Calculated properties

HfZrO4 (Pc), N_O–Ga_Hf center, ordered alloy, lowest-energy configuration for each charge state
functional: DFT-HSE06
remark: the supercell may bias an open shell's anisotropy; its two charges lie on unlike sites or axes; it may have changed its form; not checked against measurements
ε(+1/-2) − E_VBM at +2% biaxial (001) strain: 2.381 eV